DFT results

crystal; symmetry; system; method; remark; result
FeSi2; Fm-3m; (110) surface, 9.4 Å film; WC; -; DOS within ~0.2 eV of EF 0.704 states/eV per atom
HfZr2STe5; Cm; isolated sheet, 1-layer-thick film; DFT-LDA; -; DOS within ~0.2 eV of EF 0.250 states/eV per atom
AlSn4; -; (001)-oriented film, thickness ≈ 13 Å; DFT (PBEsol); doubtful; DOS within ~0.2 eV of EF 0.488 states/eV per atom
CrRh8; -; (100)-oriented film, ~8 Å thick ({110} of the parent cubic lattice); r2SCAN meta-GGA; -; DOS within ~0.2 eV of EF 1.158 states/eV per atom
MnPdTe4(010); C2/m; d_slab = 8.0 Å; HSE06 hybrid DFT; -; "DOS within ~0.2 eV of EF 0.372 states/eV per atom; spin polarisation near the Fermi level 29.92 %; largest atomic spin magnetic moment 4.132 μ_B"
RuNi2Cu2; R-3m; -; rMS-RPBEl; -; DOS within ~0.2 eV of EF 0.800 states/eV per atom
InSn; I41/amd; (110) surface, 5.1 Å film; DFT (PBEsol); -; DOS within ~0.2 eV of EF 0.534 states/eV per atom
PrAgPb; P63mc; (10-10) surface, 8.4 Å film; PBEsol+SOC; not the ground state; "DOS within ~0.2 eV of EF 2.996 states/eV per atom; largest atomic spin magnetic moment 2.098 μ_B; max. abs. orbital moment on a single atom 1.625 μ_B"
CaIrSn3(100); I4mm; d_slab = 4.7 Å; DFT (PBEsol); -; DOS within ~0.2 eV of EF 0.504 states/eV per atom
TiCu3; P63/mmc; -; v2-sregTM; -; DOS within ~0.2 eV of EF 0.974 states/eV per atom
Ir3Pt; R-3m; (11-20) surface, 4.1 Å film; HSE06 hybrid DFT; -; DOS within ~0.2 eV of EF 0.919 states/eV per atom
NbVMn2; -; (110)-oriented film, thickness ~10 Å, Co replacing the outermost Mn atoms; r2SCAN meta-GGA; -; DOS within ~0.2 eV of EF 0.571 states/eV per atom